{"compound": "tetragonal NaHg6Tl", "space_group": "P4/mmm, no. 123", "method": "DFT (r2SCAN)", "real part of the dielectric constant at a wavelength of 633 nm": 0.48, "ε″(633 nm)": 13}
{"compound": "orthorhombic AlAsS4", "space_group": "P222, no. 16", "method": "r2SCAN+rVV10", "average Al Bader charge [e]": 2.35, "average As Bader charge [e]": 1.19, "average S Bader charge [e]": -0.88}
{"compound": "trigonal RbNaZrBr6", "space_group": "P-31c, no. 163", "method": "r2SCAN+rVV10 shifted to the HSE06 gap", "refractive index in the long-wavelength limit": 1.80, "high-frequency dielectric constant ε∞": 3.25, "n at 589 nm": 1.86, "Δn(λ → ∞)": 0.003, "Δn at 589 nm": 0.004, "Abbe's number": 18}
{"compound": "TlCeTeS", "space_group": "R3m", "method": "r2SCAN+rVV10", "average Tl Bader charge [e]": 0.51, "average Ce Bader charge [e]": 1.78, "average Te Bader charge [e]": -1.04, "average S Bader charge [e]": -1.25}
{"compound": "monoclinic RbBiGeS4", "space_group": "P21/c, no. 14", "method": "r2SCAN+rVV10", "occupied Ge 4s band centre relative to the VBM [eV]": -9.77, "Ge 4p orbital occupancy per atom": 2.2, "S 3p orbital occupancy per atom": 4.7, "occupied S 3p band centre relative to the VBM [eV]": -1.82}
{"compound": "hexagonal Cs2K3AuP2", "space_group": "P63/mmc, no. 194", "method": "hybrid DFT (HSE06)", "theoretical minimum direct band gap [eV]": 1.23, "theoretical band gap including spin-orbit coupling [eV]": 1.04, "theoretical minimum direct band gap with spin-orbit coupling [eV]": 1.17}
{"compound": "tetragonal MgGaAlO4", "space_group": "P4122, no. 91", "method": "DFT (r2SCAN)", "energy above hull (E_hull) [meV per atom]": 30, "cohesive energy (E_coh) [eV per atom]": 5.60, "mass per unit volume [g/cm³]": 4.44}
{"compound": "monoclinic TlYGeS4", "space_group": "P21/m, no. 11", "method": "r2SCAN+rVV10", "average Tl Bader charge [e]": 0.71, "average Y Bader charge [e]": 2.05, "average Ge Bader charge [e]": 1.39, "average S Bader charge [e]": -1.04}